Computed values

With DFT (PBEsol), we obtain for CrCo3Si4 [R3] a magnetization M of 0.08 μB/atom.
With DFT (LDA), we obtain for GdRu$_2$ [Fd$\bar{3}$m, no. 227] ((001)-plane biaxial strain: -1.2%) a magnetization M of 2.26 μB/atom. Experiment gives unstrained GdRu2 (phase not stated) a saturation moment per atom of 2.12 μB.
Calculations on CoZnOS [P3m1, no. 156] ((0001)-plane biaxial strain: -1.2%) with DFT (PBE) yield a magnetization M of 0.74 μB/atom.
With revTPSS, we obtain for Fe₂BiAlO₆ [#146] a magnetization M of 0.00 μB/atom.
Calculations on MnFe$_2$Pd$_4$Ni$_5$ [Pmm2, no. 25] ((001)-plane biaxial strain: -1%) with DFT (PBE) yield a magnetization M of 1.20 μB/atom.
With DFT (r2SCAN), we obtain for ScMnCo [Imma] (remark: not the ground state) a magnetization M of 0.82 μB/atom.
Calculations on BaNiF4 [Cmc21] (+1.5% uniaxial strain along [100]) with DFT (PBEsol) yield a magnetization M of 0.33 μB/atom.
With optB88-vdW, we obtain for V$_3$PdHg$_8$ [P4/mmm, no. 123] (lattice fixed to that of V$_3$PdZn$_8$) a magnetization M of 0.09 μB/atom.